Simulation summary

| compound | symmetry | theory | result |
|---|---|---|---|
| CsSbH | C2/m | PBEsol | lowest optical-branch frequency at the BZ center (negative for an imaginary mode) 35.42 cm^-1 |
| Ga2AuRh4Fe | P4/mmm | LDA | incompressibility 233 GPa |